Relaxed structures from a DFT study of interstitial S at the 1/2⟨110⟩ edge dislocation in Pd (Fm-3m)

They can include metastable forms and reference structures, such as a clean host or a free molecule. Learned potentials proposed many of the starting structures, and made any amorphous part.

The defect in the dipole's cell (Pd744S), relaxed in PBEsol with the first 494 atoms held:
745
Lattice="42.7653 0 0 0.0709 26.8455 2.3746 0 0 9.4982" pbc="T T T"
Pd 17.099 1.223 0.717
Pd 42.672 1.163 0.729
Pd 2.759 1.301 0.702
Pd 5.615 1.403 0.681
Pd 8.49 1.445 0.675
Pd 11.375 1.429 0.677
Pd 14.242 1.353 0.69
Pd 28.56 7.422 0.691
Pd 31.296 7.415 0.692
Pd 34.032 7.45 0.688
Pd 25.825 7.469 0.686
Pd 36.768 7.527 0.678
Pd 23.094 7.56 0.677
Pd 17.703 7.836 0.699
Pd 2.09 7.926 0.721
Pd 36.985 0.884 0.775
Pd 39.826 1.018 0.753
Pd 15.075 7.994 0.783
Pd 4.701 8.055 0.832
Pd 12.482 8.064 0.921
Pd 9.889 8.043 1.013
Pd 7.291 8.064 0.969
Pd 1.243 3.424 1.444
Pd 15.761 3.484 1.424
Pd 4.111 3.552 1.403
Pd 7.01 3.616 1.367
Pd 9.948 3.619 1.358
Pd 12.875 3.589 1.381
Pd 35.514 3.035 1.523
Pd 38.33 3.146 1.502
Pd 18.623 3.336 1.463
Pd 41.16 3.28 1.475
Pd 27.237 9.691 1.487
Pd 29.941 9.666 1.484
Pd 32.646 9.678 1.485
Pd 35.349 9.732 1.488
Pd 24.538 9.759 1.493
Pd 38.043 9.832 1.492
Pd 21.853 9.876 1.502
Pd 19.187 10.027 1.525
Pd 40.721 9.968 1.505
Pd 0.616 10.122 1.538
Pd 16.535 10.191 1.566
Pd 3.267 10.27 1.586
Pd 5.924 10.349 1.65
Pd 13.882 10.313 1.624
Pd 37.923 16.639 1.573
Pd 40.577 16.795 1.613
Pd 0.483 16.94 1.633
Pd 16.674 16.993 1.633
Pd 3.171 17.056 1.639
Pd 5.872 17.128 1.643
Pd 11.281 17.143 1.644
Pd 13.982 17.092 1.639
Pd 8.577 17.154 1.645
Pd 11.226 10.348 1.686
Pd 8.577 10.352 1.699
Pd 8.475 5.786 1.98
Pd 11.438 5.781 2
Pd 14.426 5.729 2.107
Pd 5.493 5.775 2.059
Pd 39.642 5.413 2.242
Pd 20.17 5.457 2.229
Pd 42.453 5.544 2.21
Pd 17.334 5.599 2.187
Pd 2.546 5.68 2.16
Pd 34.073 5.216 2.284
Pd 22.97 5.331 2.259
Pd 36.852 5.298 2.267
Pd 33.977 11.957 2.293
Pd 36.66 12.037 2.307
Pd 20.579 12.222 2.337
Pd 39.332 12.167 2.324
Pd 41.996 12.32 2.348
Pd 4.317 26.004 2.342
Pd 12.827 26.043 2.337
Pd 7.152 26.075 2.332
Pd 9.99 26.089 2.332
Pd 17.918 12.384 2.362
Pd 1.894 12.47 2.375
Pd 15.253 12.525 2.39
Pd 4.564 12.58 2.404
Pd 7.238 12.622 2.434
Pd 9.909 12.623 2.443
Pd 12.581 12.602 2.422
Pd 39.099 18.989 2.442
Pd 4.473 19.346 2.444
Pd 15.414 19.299 2.449
Pd 7.209 19.397 2.438
Pd 9.945 19.406 2.438
Pd 12.681 19.374 2.441
Pd 38.553 25.603 2.409
Pd 41.402 25.748 2.385
Pd 1.48 25.888 2.362
Pd 15.665 25.943 2.352
Pd 41.786 19.131 2.461
Pd 1.74 19.254 2.455
Pd 9.933 1.444 3.05
Pd 21.734 7.62 3.048
Pd 38.132 7.58 3.047
Pd 40.849 7.706 3.042
Pd 38.405 0.949 3.139
Pd 41.248 1.09 3.115
Pd 1.333 1.235 3.09
Pd 15.671 1.293 3.078
Pd 4.186 1.359 3.065
Pd 7.05 1.432 3.051
Pd 12.811 1.399 3.056
Pd 27.192 7.44 3.064
Pd 29.928 7.414 3.066
Pd 32.664 7.428 3.065
Pd 24.458 7.51 3.056
Pd 35.4 7.484 3.058
Pd 0.767 7.849 3.065
Pd 19.036 7.759 3.056
Pd 16.382 7.917 3.107
Pd 3.401 8 3.143
Pd 35.302 14.25 3.103
Pd 37.971 14.367 3.131
Pd 13.777 8.047 3.224
Pd 40.634 14.519 3.158
Pd 0.533 14.671 3.181
Pd 16.62 14.729 3.186
Pd 3.207 14.797 3.197
Pd 13.942 14.833 3.203
Pd 5.89 14.87 3.212
Pd 8.575 14.893 3.223
Pd 11.259 14.882 3.219
Pd 3.027 21.535 3.233
Pd 5.805 21.612 3.218
Pd 8.577 21.646 3.212
Pd 11.348 21.633 3.215
Pd 14.124 21.575 3.226
Pd 5.997 8.076 3.279
Pd 40.196 21.293 3.289
Pd 0.238 21.423 3.258
Pd 8.589 8.047 3.383
Pd 11.187 8.053 3.356
Pd 8.476 3.621 3.733
Pd 11.417 3.611 3.74
Pd 17.194 3.412 3.819
Pd 42.581 3.352 3.835
Pd 2.674 3.493 3.799
Pd 14.322 3.546 3.776
Pd 5.555 3.595 3.758
Pd 36.921 3.086 3.888
Pd 39.743 3.211 3.863
Pd 25.887 9.719 3.865
Pd 28.589 9.673 3.86
Pd 31.293 9.667 3.858
Pd 33.998 9.699 3.861
Pd 23.193 9.812 3.871
Pd 36.698 9.776 3.864
Pd 20.518 9.949 3.886
Pd 39.384 9.897 3.871
Pd 42.053 10.044 3.894
Pd 17.86 10.109 3.918
Pd 1.941 10.2 3.935
Pd 4.595 10.321 3.991
Pd 12.553 10.34 4.032
Pd 15.209 10.262 3.968
Pd 39.249 16.718 3.97
Pd 41.91 16.87 4
Pd 1.825 17.003 4.012
Pd 15.33 17.049 4.011
Pd 4.52 17.098 4.015
Pd 7.224 17.146 4.019
Pd 12.632 17.124 4.016
Pd 9.929 17.153 4.02
Pd 41.49 23.557 4.024
Pd 1.553 23.69 3.998
Pd 15.594 23.741 3.99
Pd 4.367 23.796 3.978
Pd 12.782 23.831 3.973
Pd 7.174 23.86 3.968
Pd 9.977 23.872 3.967
Pd 9.901 10.349 4.076
Pd 7.252 10.355 4.055
Pd 38.644 23.414 4.054
Pd 6.989 5.788 4.382
Pd 9.954 5.783 4.352
Pd 12.933 5.767 4.423
Pd 4.006 5.738 4.491
Pd 15.892 5.67 4.529
Pd 21.572 5.391 4.62
Pd 38.245 5.352 4.63
Pd 18.758 5.527 4.585
Pd 41.043 5.477 4.601
Pd 1.108 5.613 4.563
Pd 32.686 5.19 4.664
Pd 35.461 5.252 4.652
Pd 32.635 11.937 4.661
Pd 35.319 11.989 4.675
Pd 21.912 12.145 4.7
Pd 37.998 12.097 4.69
Pd 40.665 12.242 4.71
Pd 19.249 12.303 4.723
Pd 0.562 12.397 4.736
Pd 42.824 25.82 4.747
Pd 2.899 25.951 4.726
Pd 5.735 26.046 4.71
Pd 14.246 25.999 4.718
Pd 8.571 26.089 4.706
Pd 11.409 26.073 4.708
Pd 3.228 12.533 4.763
Pd 16.587 12.46 4.75
Pd 5.901 12.609 4.794
Pd 8.574 12.625 4.817
Pd 11.244 12.617 4.81
Pd 13.917 12.572 4.78
Pd 37.772 18.913 4.79
Pd 40.437 19.062 4.831
Pd 0.378 19.195 4.834
Pd 3.105 19.305 4.824
Pd 14.048 19.342 4.819
Pd 5.841 19.377 4.815
Pd 8.577 19.406 4.812
Pd 11.313 19.395 4.813
Pd 39.978 25.675 4.771
Pd 5.615 1.403 5.43
Pd 8.49 1.445 5.424
Pd 11.375 1.429 5.426
Pd 14.242 1.353 5.44
Pd 28.56 7.422 5.44
Pd 31.296 7.415 5.441
Pd 34.032 7.45 5.437
Pd 25.825 7.469 5.435
Pd 36.768 7.527 5.427
Pd 23.094 7.56 5.426
Pd 39.493 7.641 5.417
Pd 20.381 7.686 5.423
Pd 17.703 7.836 5.448
Pd 42.196 7.776 5.423
Pd 36.985 0.884 5.524
Pd 39.826 1.018 5.502
Pd 17.099 1.223 5.466
Pd 42.672 1.163 5.478
Pd 2.759 1.301 5.452
Pd 2.09 7.926 5.47
Pd 15.075 7.994 5.532
Pd 36.638 14.301 5.492
Pd 39.303 14.441 5.519
Pd 41.965 14.597 5.545
Pd 4.701 8.055 5.581
Pd 1.869 14.739 5.564
Pd 17.954 14.658 5.551
Pd 4.548 14.841 5.579
Pd 15.282 14.788 5.569
Pd 7.233 14.886 5.593
Pd 9.917 14.891 5.597
Pd 12.601 14.864 5.586
Pd 41.603 21.359 5.647
Pd 1.634 21.482 5.619
Pd 15.515 21.529 5.611
Pd 4.417 21.579 5.599
Pd 7.191 21.635 5.588
Pd 9.963 21.645 5.587
Pd 12.735 21.609 5.594
Pd 7.291 8.064 5.718
Pd 12.482 8.064 5.67
Pd 38.778 21.224 5.683
Pd 9.889 8.043 5.763
Pd 7.01 3.616 6.116
Pd 9.948 3.619 6.107
Pd 12.875 3.589 6.13
Pd 18.623 3.336 6.212
Pd 41.16 3.28 6.225
Pd 1.243 3.424 6.193
Pd 15.761 3.484 6.173
Pd 4.111 3.552 6.153
Pd 27.237 9.691 6.236
Pd 29.941 9.666 6.233
Pd 32.646 9.678 6.234
Pd 35.349 9.732 6.237
Pd 24.538 9.759 6.242
Pd 38.043 9.832 6.241
Pd 35.514 3.035 6.272
Pd 38.33 3.146 6.251
Pd 21.853 9.876 6.251
Pd 19.187 10.027 6.274
Pd 40.721 9.968 6.254
Pd 0.616 10.122 6.287
Pd 16.535 10.191 6.316
Pd 3.267 10.27 6.336
Pd 37.923 16.639 6.322
Pd 5.771 23.834 6.346
Pd 8.575 23.873 6.341
Pd 11.379 23.858 6.343
Pd 5.924 10.349 6.399
Pd 11.226 10.348 6.435
Pd 13.882 10.313 6.373
Pd 8.577 10.352 6.448
Pd 40.577 16.795 6.362
Pd 0.483 16.94 6.382
Pd 16.674 16.993 6.382
Pd 3.171 17.056 6.388
Pd 5.872 17.128 6.392
Pd 11.281 17.143 6.393
Pd 13.982 17.092 6.388
Pd 8.577 17.154 6.395
Pd 40.069 23.486 6.413
Pd 0.141 23.626 6.385
Pd 2.961 23.748 6.362
Pd 14.187 23.792 6.355
Pd 8.475 5.786 6.729
Pd 11.438 5.781 6.749
Pd 5.493 5.775 6.808
Pd 17.334 5.599 6.937
Pd 2.546 5.68 6.909
Pd 14.426 5.729 6.856
Pd 34.073 5.216 7.034
Pd 22.97 5.331 7.008
Pd 36.852 5.298 7.016
Pd 39.642 5.413 6.991
Pd 20.17 5.457 6.978
Pd 42.453 5.544 6.959
Pd 33.977 11.957 7.042
Pd 36.66 12.037 7.057
Pd 20.579 12.222 7.086
Pd 39.332 12.167 7.073
Pd 41.996 12.32 7.097
Pd 17.918 12.384 7.111
Pd 1.894 12.47 7.124
Pd 15.253 12.525 7.139
Pd 41.402 25.748 7.134
Pd 1.48 25.888 7.111
Pd 15.665 25.943 7.102
Pd 4.317 26.004 7.091
Pd 12.827 26.043 7.086
Pd 7.152 26.075 7.082
Pd 9.99 26.089 7.081
Pd 4.564 12.58 7.153
Pd 7.238 12.622 7.183
Pd 9.909 12.623 7.192
Pd 12.581 12.602 7.171
Pd 39.099 18.989 7.191
Pd 41.786 19.131 7.21
Pd 1.74 19.254 7.204
Pd 4.473 19.346 7.193
Pd 15.414 19.299 7.198
Pd 7.209 19.397 7.187
Pd 9.945 19.406 7.187
Pd 12.681 19.374 7.19
Pd 38.553 25.603 7.159
Pd 1.333 1.235 7.839
Pd 15.671 1.293 7.827
Pd 4.186 1.359 7.814
Pd 7.05 1.432 7.799
Pd 9.933 1.444 7.799
Pd 12.811 1.399 7.805
Pd 27.192 7.44 7.813
Pd 29.928 7.414 7.815
Pd 32.664 7.428 7.814
Pd 24.458 7.51 7.805
Pd 35.4 7.484 7.807
Pd 21.734 7.62 7.797
Pd 38.132 7.58 7.796
Pd 40.849 7.706 7.791
Pd 0.767 7.849 7.814
Pd 19.036 7.759 7.804
Pd 38.405 0.949 7.887
Pd 41.248 1.09 7.864
Pd 16.382 7.917 7.856
Pd 3.401 8 7.892
Pd 35.302 14.25 7.852
Pd 37.971 14.367 7.88
Pd 40.634 14.519 7.907
Pd 0.533 14.671 7.93
Pd 16.62 14.729 7.935
Pd 3.207 14.797 7.946
Pd 13.777 8.047 7.973
Pd 5.997 8.076 8.028
Pd 13.942 14.833 7.953
Pd 5.89 14.87 7.961
Pd 8.575 14.893 7.972
Pd 11.259 14.883 7.968
Pd 40.196 21.293 8.038
Pd 0.238 21.423 8.007
Pd 3.027 21.535 7.982
Pd 5.805 21.612 7.967
Pd 8.577 21.646 7.961
Pd 11.348 21.633 7.964
Pd 14.124 21.575 7.975
Pd 8.589 8.047 8.132
Pd 11.187 8.053 8.105
Pd 2.674 3.493 8.548
Pd 14.322 3.546 8.525
Pd 5.555 3.595 8.507
Pd 8.476 3.621 8.482
Pd 11.417 3.611 8.489
Pd 36.921 3.086 8.637
Pd 39.743 3.211 8.612
Pd 17.194 3.412 8.568
Pd 42.581 3.352 8.584
Pd 25.887 9.719 8.614
Pd 28.589 9.673 8.609
Pd 31.293 9.667 8.607
Pd 33.998 9.699 8.61
Pd 23.193 9.812 8.62
Pd 36.698 9.776 8.613
Pd 20.518 9.949 8.635
Pd 39.384 9.897 8.62
Pd 42.053 10.044 8.642
Pd 17.86 10.109 8.667
Pd 1.941 10.2 8.684
Pd 4.595 10.321 8.74
Pd 15.209 10.262 8.717
Pd 39.249 16.718 8.719
Pd 41.91 16.87 8.749
Pd 1.553 23.69 8.748
Pd 15.594 23.741 8.739
Pd 4.367 23.796 8.727
Pd 12.782 23.831 8.722
Pd 7.174 23.86 8.717
Pd 9.977 23.872 8.716
Pd 9.901 10.349 8.825
Pd 12.553 10.34 8.781
Pd 7.252 10.355 8.804
Pd 1.825 17.003 8.761
Pd 15.33 17.049 8.76
Pd 4.52 17.098 8.764
Pd 7.224 17.146 8.768
Pd 12.632 17.124 8.765
Pd 9.929 17.153 8.769
Pd 38.644 23.414 8.804
Pd 41.49 23.557 8.773
Pd 6.989 5.788 9.131
Pd 9.954 5.783 9.101
Pd 4.006 5.738 9.24
Pd 12.933 5.767 9.172
Pd 18.758 5.527 9.334
Pd 1.108 5.613 9.312
Pd 15.892 5.67 9.278
Pd 32.686 5.19 9.413
Pd 35.461 5.252 9.401
Pd 21.572 5.391 9.368
Pd 38.245 5.352 9.379
Pd 41.043 5.477 9.35
Pd 32.635 11.937 9.41
Pd 35.319 11.989 9.424
Pd 21.912 12.145 9.449
Pd 37.998 12.097 9.438
Pd 40.665 12.242 9.459
Pd 19.249 12.303 9.472
Pd 0.562 12.397 9.485
Pd 3.228 12.533 9.512
Pd 16.587 12.46 9.499
Pd 5.901 12.609 9.543
Pd 13.917 12.572 9.529
Pd 37.772 18.913 9.539
Pd 39.978 25.675 9.52
Pd 42.824 25.82 9.496
Pd 2.899 25.951 9.474
Pd 5.735 26.046 9.459
Pd 14.246 25.999 9.467
Pd 8.571 26.089 9.455
Pd 11.409 26.073 9.457
Pd 8.574 12.625 9.566
Pd 11.244 12.617 9.559
Pd 40.437 19.062 9.58
Pd 0.378 19.195 9.583
Pd 3.105 19.305 9.573
Pd 14.048 19.342 9.568
Pd 5.841 19.377 9.564
Pd 8.577 19.406 9.561
Pd 11.313 19.395 9.562
Pd 39.493 7.641 10.166
Pd 20.381 7.686 10.172
Pd 42.196 7.776 10.172
Pd 36.638 14.301 10.241
Pd 39.303 14.441 10.268
Pd 41.965 14.597 10.294
Pd 1.869 14.739 10.313
Pd 17.954 14.658 10.3
Pd 4.548 14.841 10.328
Pd 15.282 14.788 10.318
Pd 7.233 14.886 10.342
Pd 9.917 14.891 10.346
Pd 12.601 14.864 10.335
Pd 4.417 21.579 10.348
Pd 7.191 21.635 10.337
Pd 9.963 21.645 10.336
Pd 12.735 21.609 10.343
Pd 38.778 21.224 10.432
Pd 41.603 21.359 10.396
Pd 1.634 21.482 10.368
Pd 15.515 21.529 10.36
Pd 0.141 23.626 11.134
Pd 2.961 23.748 11.111
Pd 5.771 23.834 11.095
Pd 14.187 23.792 11.104
Pd 8.575 23.873 11.09
Pd 11.379 23.858 11.092
Pd 40.069 23.486 11.162
Pd 19.95 1.081 0.738
Pd 28.486 0.742 0.778
Pd 25.646 0.809 0.762
Pd 31.326 0.752 0.79
Pd 34.157 0.795 0.791
Pd 22.799 0.941 0.752
Pd 27.102 2.981 1.52
Pd 29.903 2.954 1.528
Pd 32.708 2.975 1.532
Pd 24.294 3.07 1.504
Pd 21.466 3.196 1.486
Pd 27.316 16.441 1.48
Pd 32.617 16.446 1.474
Pd 24.653 16.524 1.534
Pd 35.272 16.507 1.527
Pd 22.004 16.691 1.579
Pd 19.347 16.849 1.612
Pd 31.267 18.729 2.181
Pd 28.674 18.759 2.155
Pd 25.755 5.237 2.276
Pd 28.528 5.185 2.287
Pd 31.299 5.181 2.29
Pd 28.608 11.927 2.289
Pd 31.292 11.921 2.284
Pd 25.923 11.971 2.303
Pd 23.245 12.073 2.317
Pd 26.085 18.708 2.279
Pd 33.856 18.732 2.283
Pd 36.457 18.837 2.384
Pd 23.471 18.88 2.387
Pd 20.813 19.039 2.429
Pd 18.123 19.179 2.444
Pd 27.102 25.409 2.416
Pd 30 25.388 2.442
Pd 24.204 25.53 2.401
Pd 35.715 25.486 2.44
Pd 21.347 25.671 2.389
Pd 18.5 25.815 2.374
Pd 32.865 25.41 2.451
S 27.079 21.907 2.552
Pd 27.064 0.762 3.141
Pd 24.215 0.876 3.134
Pd 21.37 1.011 3.123
Pd 18.522 1.155 3.104
Pd 27.285 14.202 3.089
Pd 29.955 14.182 3.069
Pd 32.63 14.189 3.078
Pd 24.612 14.273 3.117
Pd 21.947 14.416 3.139
Pd 29.916 0.75 3.162
Pd 32.751 0.772 3.172
Pd 35.576 0.838 3.161
Pd 19.286 14.577 3.165
Pd 16.89 21.474 3.241
Pd 25.213 21.013 3.342
Pd 22.43 21.209 3.261
Pd 37.368 21.155 3.329
Pd 19.653 21.347 3.253
Pd 34.489 21.049 3.411
Pd 31.57 21.015 3.514
Pd 28.747 20.975 3.633
Pd 31.291 16.438 3.826
Pd 28.637 16.46 3.829
Pd 25.699 3.017 3.887
Pd 28.501 2.957 3.899
Pd 31.308 2.96 3.908
Pd 34.114 3.003 3.905
Pd 22.88 3.13 3.872
Pd 20.045 3.266 3.851
Pd 25.984 16.487 3.89
Pd 33.946 16.465 3.875
Pd 23.329 16.605 3.933
Pd 36.598 16.566 3.926
Pd 20.677 16.772 3.971
Pd 18.012 16.922 3.997
Pd 21.212 23.484 4.025
Pd 18.397 23.622 4.011
Pd 32.955 23.221 4.131
Pd 35.807 23.291 4.097
Pd 24.042 23.352 4.058
Pd 30.089 23.228 4.168
Pd 27.067 23.272 4.261
Pd 29.988 18.728 4.541
Pd 24.365 5.28 4.643
Pd 32.57 18.72 4.599
Pd 27.377 18.767 4.578
Pd 27.142 5.203 4.658
Pd 29.913 5.176 4.664
Pd 27.265 11.946 4.669
Pd 29.95 11.921 4.659
Pd 24.584 12.016 4.685
Pd 24.775 18.781 4.739
Pd 35.156 18.773 4.714
Pd 17.079 25.883 4.739
Pd 22.143 18.964 4.786
Pd 19.469 19.11 4.813
Pd 16.767 19.241 4.821
Pd 28.581 25.405 4.813
Pd 31.455 25.409 4.829
Pd 34.3 25.445 4.825
Pd 25.622 25.472 4.781
Pd 37.139 25.542 4.8
Pd 22.762 25.605 4.771
Pd 19.918 25.745 4.758
Pd 28.622 14.191 5.449
Pd 31.294 14.18 5.445
Pd 28.478 0.73 5.516
Pd 31.324 0.742 5.541
Pd 25.648 0.8 5.505
Pd 34.16 0.796 5.545
Pd 22.801 0.934 5.502
Pd 19.949 1.081 5.49
Pd 25.948 14.231 5.477
Pd 33.968 14.211 5.464
Pd 23.277 14.339 5.502
Pd 20.616 14.497 5.526
Pd 23.834 21.131 5.635
Pd 21.043 21.279 5.629
Pd 18.276 21.413 5.622
Pd 35.933 21.096 5.738
Pd 33.015 21.024 5.842
Pd 27.044 21.041 5.937
Pd 30.096 21.018 5.971
Pd 21.467 3.193 6.236
Pd 29.966 16.445 6.195
Pd 32.619 16.445 6.222
Pd 27.314 16.468 6.228
Pd 29.9 2.944 6.277
Pd 27.101 2.973 6.269
Pd 32.707 2.971 6.282
Pd 24.294 3.065 6.253
Pd 24.653 16.529 6.293
Pd 35.273 16.507 6.276
Pd 22.004 16.692 6.329
Pd 19.347 16.849 6.36
Pd 25.489 23.249 6.43
Pd 37.228 23.349 6.45
Pd 22.631 23.409 6.407
Pd 19.806 23.555 6.395
Pd 16.994 23.686 6.375
Pd 28.588 23.188 6.533
Pd 31.521 23.209 6.515
Pd 34.382 23.246 6.493
Pd 31.276 18.727 6.927
Pd 28.679 18.767 6.897
Pd 25.755 5.235 7.025
Pd 28.528 5.181 7.035
Pd 31.298 5.177 7.039
Pd 28.608 11.925 7.035
Pd 31.294 11.918 7.032
Pd 26.088 18.746 7.026
Pd 33.859 18.733 7.032
Pd 25.922 11.97 7.05
Pd 23.245 12.073 7.066
Pd 36.458 18.837 7.134
Pd 23.466 18.886 7.135
Pd 27.085 25.382 7.135
Pd 24.201 25.519 7.147
Pd 21.343 25.671 7.141
Pd 18.5 25.815 7.124
Pd 20.808 19.037 7.176
Pd 18.121 19.179 7.193
Pd 30.003 25.38 7.187
Pd 32.876 25.414 7.207
Pd 35.718 25.486 7.19
Pd 27.285 14.192 7.833
Pd 29.962 14.169 7.816
Pd 32.632 14.188 7.827
Pd 29.893 0.722 7.902
Pd 27.065 0.752 7.889
Pd 32.736 0.76 7.916
Pd 35.573 0.837 7.911
Pd 24.232 0.862 7.878
Pd 21.379 1.006 7.87
Pd 18.524 1.155 7.854
Pd 24.609 14.269 7.865
Pd 21.945 14.416 7.888
Pd 19.286 14.577 7.914
Pd 25.207 21.059 7.944
Pd 22.419 21.205 8.001
Pd 19.656 21.347 8.001
Pd 16.892 21.474 7.99
Pd 37.367 21.156 8.078
Pd 34.49 21.05 8.156
Pd 28.571 21.015 8.321
Pd 31.568 21.009 8.267
Pd 25.701 3.015 8.635
Pd 28.501 2.953 8.647
Pd 22.885 3.127 8.618
Pd 20.048 3.265 8.599
Pd 28.653 16.419 8.568
Pd 31.296 16.437 8.576
Pd 25.98 16.463 8.632
Pd 33.947 16.466 8.624
Pd 31.3 2.952 8.652
Pd 34.11 2.999 8.652
Pd 23.328 16.609 8.684
Pd 36.598 16.567 8.675
Pd 20.677 16.771 8.721
Pd 18.012 16.922 8.747
Pd 26.988 23.181 8.744
Pd 24.059 23.328 8.784
Pd 35.805 23.292 8.847
Pd 21.22 23.484 8.778
Pd 18.4 23.623 8.76
Pd 30.058 23.181 8.858
Pd 32.948 23.216 8.884
Pd 27.413 18.645 9.308
Pd 29.98 18.74 9.267
Pd 27.143 5.203 9.405
Pd 29.913 5.175 9.411
Pd 24.365 5.28 9.391
Pd 27.266 11.939 9.417
Pd 29.951 11.916 9.408
Pd 24.582 12.012 9.433
Pd 32.565 18.718 9.352
Pd 24.789 18.8 9.456
Pd 35.153 18.774 9.463
Pd 22.142 18.959 9.534
Pd 25.655 25.442 9.511
Pd 28.525 25.361 9.517
Pd 22.78 25.593 9.518
Pd 19.923 25.744 9.508
Pd 17.08 25.883 9.488
Pd 19.468 19.11 9.562
Pd 16.767 19.241 9.57
Pd 31.427 25.382 9.572
Pd 34.293 25.442 9.575
Pd 37.137 25.542 9.55
Pd 25.948 14.218 10.226
Pd 28.623 14.176 10.198
Pd 31.293 14.181 10.195
Pd 33.968 14.212 10.214
Pd 26.556 20.903 10.194
Pd 23.277 14.338 10.251
Pd 20.616 14.496 10.275
Pd 23.781 21.117 10.365
Pd 21.035 21.279 10.383
Pd 18.274 21.413 10.371
Pd 35.936 21.096 10.487
Pd 30.13 20.997 10.639
Pd 33.038 21.022 10.586
Pd 29.964 16.446 10.941
Pd 19.803 23.555 11.144
Pd 16.993 23.686 11.124
Pd 28.627 23.2 11.161
Pd 34.382 23.246 11.242
Pd 25.478 23.277 11.156
Pd 37.228 23.35 11.199
Pd 22.633 23.41 11.159
Pd 31.507 23.198 11.263
